According to r2SCAN+rVV10, ferroelectric orthorhombic (Pca2_1) Hf0.5Zr0.5O2(111) sandwiched between short-circuited Ir(111) electrodes (film 10 cation planes thick, ordered alloying, fcc Ir at the film's in-plane lattice constant, sharp monodomain, cubic fluorite reference for P, at the film–Ir interface P points toward) (remark: not checked against measurements) has an area-normalised count of contacts from film hafnium to electrode iridium of 13.3 per nm², a shortest Hf(film)–Ir(electrode) distance of 2.95 Å and a mean interfacial bond length between film Hf and electrode Ir of 3.28 Å.